compound  space group  case  functional  remark  result
(0001) surface of 4H-SiC with every top-layer Si capped by a single H  -  recoil ejection of SiH from the surface, kick 25° from the outward normal at a random open azimuth to the group SiH as a whole, which has 3 Si-C bonds to the surface and whose Si lies 1.49 Å below the highest atom, 0.98 nm² cell at 0 K  r2SCAN meta-GGA  not checked against measurements  E_removal (neutral SiH to infinite separation, unrelaxed) 10.27 eV
amorphous InGaZnO_x (In/Ga/Zn molar ratio 3/2/1)  -  Zn atom (neighbours O at 2.00, 2.05, 2.06 and 2.09 Å; H at 1.70 Å; nearest metal Ga at 3.07 Å; 1.7 Å from the defect) at interstitial H (charge -1; as H on metal; nearest metals Zn at 1.7 Å, Zn at 1.8 Å, Ga at 3.1 Å, Zn at 3.1 Å and Ga at 3.2 Å)  HSE06 on r2SCAN geometries  such values missed their lab check; a learned potential made the glass; usually not the lowest form at this charge  electric quadrupole interaction constant C_Q(⁶⁷Zn) 18.0 MHz; electric-field-gradient (EFG) asymmetry η 0.56
amorphous InGaZnO_x (In/Ga/Zn molar ratio 2/3/1)  -  102 O atoms, sample 7, generated by quenching, no defect introduced  HSE06 on r2SCAN geometries  such values missed their lab check; a learned potential made the glass  absolute oxygen-17 quadrupolar coupling C_Q averaged over all oxygen atoms 4.41 MHz; magnitude of the ¹⁷O quadrupole coupling constant C_Q averaged over the 3 atoms with 2 metal nearest neighbors 5.14 MHz; magnitude of the ¹⁷O quadrupole coupling constant C_Q averaged over the 69 atoms with 3 metal nearest neighbors 5.03 MHz; magnitude of the ¹⁷O quadrupole coupling constant C_Q averaged over the 30 atoms with 4 metal nearest neighbors 2.90 MHz
amorphous WO3  -  reaction W-O + H2 → W-H + H-O of one molecule with one W-O bond, at one 1.7 Å bond picked for a low product, with the attacked W bonded to 4 O, and the leaving O to 1 W  r2SCAN on r2SCAN+rVV10 geometries  the same calculation in r2SCAN+rVV10 missed its lab check on reaction energies; a learned potential made the glass; other bonds change too; its cells are open ones, with large voids; the search is unsure in glasses with a metal; reducing the cations instead may be far more favourable; the attacked bond doesn't fully break  reaction energy ΔE referenced to the isolated molecule and the bare glass, negative if favorable -0.23 eV
Mo in place of one Ni atom 1.4 Å below the Al-terminated NiAl(100) surface  -  -  BEEF-vdW on rescaled rev-vdW-DF2 geometries  the same calculation in rev-vdW-DF2 missed its lab check on pure metals; the clean slab may be magnetic  Mo-on-Ni substitutional formation energy E_form with chemical potentials from the elemental solids (Ni ferromagnetic) 1.08 eV
one Nb atom on free-standing monolayer 1H-MoTe2 with two Te vacancies, one in each face and as close as they can be  -  -  HSE06+rVV10 on r2SCAN+rVV10 geometries  not checked against measurements; leaving the opening costs more  Eb for penetration through the sheet, from the landing site 0.94 eV
wurtzite ZnO with Sc on 8.33% of the cation sites and compensating vacancies on 4.17% of the cation sites  -  stress-free, one quasi-random Zn42Sc4O48 cell, single domain  GGA-PBEsol  not checked against measurements  piezoelectric coefficient e31 -0.39 C m⁻²; piezoelectric coefficient e15 -0.39 C m⁻²; thin-film piezoelectric stress constant e31,f (clamped) -2.72 C m⁻²
gaseous SbCl2(OtBu)  -  name: (tert-butoxo)dichloroantimony  G0W0@ωB97X-D3(BJ)//ωB97X-D3(BJ)  not checked against measurements  IE of occupied level 2, numbered from the top with degenerate levels merged 10.8 eV; IE of occupied level 3, numbered from the top with degenerate levels merged 11.4 eV; IE of occupied level 4, numbered from the top with degenerate levels merged 11.7 eV; IE of occupied level 5, numbered from the top with degenerate levels merged 12.1 eV; IE of occupied level 6, numbered from the top with degenerate levels merged 12.5 eV; IE of occupied level 7, numbered from the top with degenerate levels merged 12.7 eV
HfZrO4  Cmmm  Er at the Zr position (Er_Zr)  DD-RSH-CAM  a lower state may be missing; the carriers may be the host's own; a charge may not be stable; this method missed its lab check; 4f levels left out  (+1/0) CTL above the VBM 1.02 eV
the reaction RuH(PF3)3* → RuH(PF3)2* + PF3* on Al/Ru-terminated RuAl(110)  -  -  harmonic transition-state theory on rev-vdW-DF2  this method missed its lab check on barriers; an earlier saddle may be higher  log10(k1/s⁻¹), forward step, T = 200 °C 9.3; log10(k1/s⁻¹), forward step, T = 300 °C 9.8; log10(k1/s⁻¹), forward step, T = 400 °C 10.2; log10 kb (s⁻¹ per site, unit coverages) at 300 °C 5.1
AlP (F-43m) with O on 1.56% of the P sites (3.8×10²⁰ cm⁻³)  -  periodic array of neutral dopants, at the undoped r2SCAN lattice, site symmetry 3m, no spin-orbit coupling  LAK on r2SCAN geometries  not checked against measurements; other states lie between the host-like edges  calculated Eg(doped) − Eg(undoped), taken between host-like band edges 0.012 eV
the reaction HfCp(NH)Cl2* + H* → HfCp(NH)Cl* + HCl* on Hf/N-terminated HfN(100)  -  -  r2SCAN+rVV10//rev-vdW-DF2  the same calculation in rev-vdW-DF2 missed its lab check; the surface itself rearranges; freeing the products takes more than this barrier; only an estimate, as no saddle converged; a reactant or product has no intact minimum  activation barrier with respect to the separately adsorbed reactants 2.19 eV
Ir(111) surface with a 1/4 ML (2×2) oxygen overlayer in fcc hollow sites  -  Si atom (in C4H12N2Si; bonded to 2 N, and to O and Ir of the surface) of reacted SiH2(NMe2)2 (split into C4H12N2Si (on Ir and O), H (on O) and H (on Ir)), adsorbate coverage of 0.98 per nm²  PBEsol ΔSCF on r2SCAN+rVV10 geometries  not checked against measurements; other products may be lower  core-level Si 2p3/2 binding-energy shift (relative to Si bonded to 2 H and 2 N in gaseous SiH2(NMe2)2, after adding the adsorbate-free surface's work function) 0.25 eV
α-cristobalite SiO2(101) with 4.9 single silanols per nm²  -  reaction O-WCl4* + ZnEt2 → O-WEtCl3* + ZnEtCl (ligand swap with a co-reactant; following O-H* + WCl5 → O-WCl4* + HCl; the grafted W is bonded to one O and one OH of the surface), 1.63 nm² cell  RPBE//r2SCAN+rVV10  not checked against measurements  activation energy from the adsorbed state 0.13 eV; TS energy vs. separated reactants 0.59 eV; backward barrier from the adsorbed products 0.84 eV; energetic span δE, max(Ej − Ei) with state j after state i, desorption included 0.59 eV
unmodified tantalum (110)  -  ordered monolayer of the phosphonic acid C11H26NO3P (R-PO(OH)2 → RPO3H* + ½ H2, R = 11-aminoundecyl)  rev-vdW-DF2  not checked against measurements; a small difference, which magnifies errors  reaction energy ΔEr per molecule inserted into the monolayer (from 3.72 to 4.35 molecules/nm², negative if downhill) -3.8 eV; reaction energy ΔEr per molecule inserted into the monolayer (from 4.35 to 5.21 molecules/nm², negative if downhill) -3.6 eV
CO2 on O/Ru(10-15) at an O precoverage of 14.8 atoms/nm²  -  1.35 nm² of surface per periodic cell  RPBE//rev-vdW-DF2  the same calculation in rev-vdW-DF2 missed its lab check on clean surfaces; the search may have missed a lower arrangement of the layer; it binds differently on the clean surface  ΔΔE_ads vs. clean surface (positive = weaker binding) 0.59 eV
tetragonal P42/nmc ZrO2 with Mg and Nb substituting 3.12% and 6.25% of the cations, respectively  -  zero stress, one Zr29Nb2MgO64 special quasirandom structure (SQS)  r2SCAN+rVV10  this method missed its lab check  total energy difference with respect to the polar Pca2_1 polymorph 19.2 meV per formula unit
gas-phase dissociation RhCp(vtms) → RhCp + SiMe3(vinyl)  -  vtms: vinyltrimethylsilane  B2GP-PLYP-D3(BJ)//ωB97X-D3(BJ)  not checked against measurements  bond dissociation energy D_0 2.69 eV
OH on the fluorinated MgO(111) surface (bridging F, 13.1 per nm²)  -  molecular adsorbate, areal density 1.09 nm⁻²  r2SCAN+rVV10  -  E_def,surf 0.01 eV; E_def(adsorbate) 0.00 eV; adsorbate-surface interaction energy relative to the deformed fragments -0.14 eV; nonlocal correlation contribution to the adsorption energy (dispersion) -0.06 eV; adsorption-induced change in zero-point energy 0.04 eV; highest normal-mode wavenumber of the adsorbate in the harmonic approximation 3692 cm⁻¹
ferroelectric Pca2_1 Hf0.5Zr0.5O2(001) film sandwiched between O-terminated IrO2(100) electrodes under short-circuit conditions  -  8 cation planes thick, ordered alloy, rutile IrO2 strained to fit the film, abrupt single-domain model, polarization counted from cubic fluorite, with 1/2 O removed and 1/2 F added for each outermost cation at its top interface, polarized away from the top interface, at the interface that the polarization points away from  r2SCAN+rVV10  not checked against measurements; the film reconstructed here  density of atomic contacts across the interface between film-side Hf and electrode-side O 6.3 per nm²; shortest contact distance between film Hf and electrode O atoms 2.07 Å; average Hf(film)–O(electrode) bond length 2.30 Å; density of atomic contacts across the interface between film-side Zr and electrode-side O 5.0 per nm²; shortest contact distance between film Zr and electrode O atoms 2.12 Å; average Zr(film)–O(electrode) bond length 2.26 Å
hexagonal La2O3  P-3m1  Al on La's site next to Y on La's site, charge 0, C1 but nearly Cs symmetry, local vibrational mode: the highest of 4, mainly a stretch of O-Al  r2SCAN meta-GGA  -  fractional contribution of the defect's aluminum atom to the kinetic energy of the mode 0.43; normalized kinetic energy distribution (KED) weight in the mode for a neighboring O atom 1.78 Å away from the defect's Al 0.39; fraction of the mode's kinetic energy on an O atom 1.80 Å from the defect's Al (larger fraction of 2 such atoms) 0.04; fraction of the mode's kinetic energy on an O atom 1.80 Å from the defect's Al (smaller fraction of 2 such atoms) 0.04; normalized kinetic energy distribution (KED) weight in the mode for a neighboring O atom 1.81 Å away from the defect's Al 0.04; angle between the c axis and the displacement of the defect Al atom 65 °
GaAs (110) surface, otherwise clean  -  reaction CH3* + H* → CH4(g) (recombinative desorption) at two bonded surface atoms (Ga-CH3 and Sb-H), cell cross-section 1.35 nm² parallel to the surface  HSE06-D3(BJ)//r2SCAN+rVV10  not checked against measurements  reaction energy ΔEr to the isolated products -0.38 eV; energy change of reaction up to the adsorbed products -0.60 eV; energy of desorption of the gaseous product 0.22 eV
2H-AlN  -  Fe at the Al position (Fe_Al), charge +1, spin 2, about C3v symmetry, nucleus: Al with 4 N at 1.89 to 1.90 Å, 4.36 Å from the atom with the most spin, mean of 3 alike  DD-PBE0 on HSE06 geometries  -  ²⁷Al CQ 2.00 MHz; local spin population from Voronoi analysis 0.000 electrons
zinc-blende GaAs  -  Zn–vacancy defect pair (Zn_Ga–V_Ga), total magnetic moment 0 μB for q = -2 and 1 μB for q = -3  HSE06 hybrid DFT  the same atoms are lower as another defect; the spin is unsure; a lower electronic state was found; the pair isn't bound at some charges; such values missed their lab check  Franck–Condon relaxation energy in charge state -2 after a vertical transition from charge state -3 0.24 eV; Franck–Condon relaxation energy in charge state -3 after a vertical transition from charge state -2 0.89 eV
cubic RuSi  Pm-3m  (110)[001] shear with a fixed superimposed hydrostatic pressure of 4 GPa, other stresses relaxed to their hydrostatic values, stress and strain in excess of the hydrostatic preload  r2SCAN meta-GGA  past the first instability in r2SCAN  ΔV/V0 at shear strain γ = 14% 1.6 %; ΔV/V0 at shear strain γ = 17.5% 2.3 %; ΔV/V0 at shear strain γ = 21% 3.2 %; ΔV/V0 at shear strain γ = 24.5% 4.2 %; ΔV/V0 at shear strain γ = 28% 5.1 %; ΔV/V0 at shear strain γ = 31.5% 6.2 %
amorphous InGaZnO_x (In/Ga/Zn molar ratio 5/1/3)  -  Zn atom (bonded to 4 O; 3.16 Å from the defect) at an O vacancy with one H 3.0 Å away (charge -1; as H on metal; the missing O was bonded to 1 Ga and 2 Zn; the metals nearest to the vacant site are Ga at 1.6 Å, Zn at 1.7 Å, Zn at 2.0 Å, Zn at 3.0 Å and Zn at 3.2 Å)  LAK on r2SCAN geometries  such values missed their lab check; a learned potential made the glass; it may ionize in a larger cell; metals trap two of the electrons, and in HSE06 such forms are almost never as stable as charge +1  electric quadrupole interaction constant C_Q(⁶⁷Zn) 27.2 MHz
zinc-blende GaP  F-43m  Si–vacancy defect pair (Si_Ga–V_Ga), ground-state configuration in each charge state  DD-r2SCAN  the spin is unsure; not checked against measurements  acceptor ionization energy (0/-1) 0.63 eV; dε(0/-1)/dP, referenced to the VBM -14 meV/GPa; rate of change with pressure of EC − ET for the (0/-1) level -4 meV/GPa
unmodified rhenium (0001)  -  ordered monolayer of the thiol C4H10S (R-SH → RS* + ½ H2, R = butyl), packing density 4.36 molecules/nm², 2 per supercell  rev-vdW-DF2  -  number of gauche defects in the tails 0 per cell; mean molecule–substrate bond count 3 per molecule; average S–Re bond length (molecule–surface) 2.56 Å
amorphous oxide of Ga and Zn in the atomic ratio 1:2  -  Zn atom (bonded to 4 O; 3.78 Å from the defect) at an O vacancy holding one H (charge -1; as H on metal; the missing O was bonded to 1 Ga and 2 Zn; nearest metals Zn at 1.5 Å, Ga at 1.6 Å, Zn at 1.9 Å, Ga at 3.2 Å and Zn at 3.2 Å)  r2SCAN meta-GGA  such values missed their lab check; a learned potential made the glass; metals trap two of the electrons, and in HSE06 such forms are almost never as stable as charge +1  electric quadrupole interaction constant C_Q(⁶⁷Zn) 19.6 MHz; electric-field-gradient (EFG) asymmetry η 0.43
α-SnO  P4/nmm  Y on Sn's site, charge +1, atom: O with 1 Y at 2.21 Å and 3 Sn at 2.21 to 2.26 Å, 2.2 Å from the defect  r2SCAN ΔSCF  such values missed their lab check  O 1s core-level shift (CLS) referenced to the ideal bulk crystal 0.21 eV; initial-state O 1s binding-energy shift with respect to the pristine crystal 0.06 eV; ΔEB(O 1s) due to final-state effects (vs. the pristine host) 0.15 eV
cubic Nb  Im-3m  vacancy-assisted Rh migration, substituting for Nb, as a complex with a vacant Nb site  optB86b-vdW on r2SCAN geometries  the same calculation in r2SCAN missed its lab check on differences between solutes  intrinsic diffusion activation energy (equilibrium vacancies) 4.13 eV; extrinsic diffusion activation energy (fixed vacancy concentration) 1.33 eV
parallel-plate capacitor of wurtzite-type Al0.67Sc0.33N(0001) with both Pt(111) plates grounded  -  8 cation planes thick, ordered alloy with zigzag chains of the rarer cation, fcc Pt strained to fit the film, abrupt single-domain model, with Al in place of the metal of the electrode's first plane at its top interface, polarized away from the top interface, at the interface that the polarization points away from  r2SCAN+rVV10  not checked against measurements; an electrode reconstructed  areal density of Al(film)–Al(electrode) contacts 3.6 per nm²; shortest contact length between film Al and electrode Al atoms 2.89 Å; average Al(film)–Al(electrode) contact distance 2.89 Å; density of atomic contacts across the interface between film-side Sc and electrode-side Al 3.6 per nm²; shortest contact distance between film Sc and electrode Al atoms 3.21 Å; average Sc(film)–Al(electrode) bond length 3.21 Å